DFT results

LDA run on MgCd2Te3 [P3m1] finished: calculated smallest direct gap = 1.006 eV